DFT results

With PET-MAD-S 1.6+D3(BJ) (machine-learned potential), we obtain for PtCl₃I (C2/m) (-2.4% biaxial strain in the (001) plane) a cell volume per atom of 24.4 Å³ per atom.
Calculations on ZrAuInSn (Pmmm) with DFT-PBEsol yield a cell volume per atom of 20.3 Å³ per atom.
Calculations on Ni₅Al₃ (Cmmm) with PET-OMat-S (machine-learned potential) yield a cell volume per atom of 11.6 Å³ per atom.
With r²SCAN+D3(BJ), we obtain for Ca3PBr3 (Pm-3m) a cell volume per atom of 28.3 Å³ per atom.